{"compound": "solid Zn(C9H16NO2)2 (C9H16NO2 has SMILES COCCCN=C(C)C=C(C)[O-])", "system": "molecular solid, P2/c, 2 f.u. per primitive cell", "method": "rev-vdW-DF2", "remark": "this method missed its lab check on differences between like compounds; melting and decomposition are ignored; this method overstates metal-organics' vapor pressures, on average over tenfold; a very soft mode may overstate the entropy and pressure; this functional's sublimation energies depend on the pseudopotentials", "log₁₀[p_vap(125 °C)/Pa]": 0.2}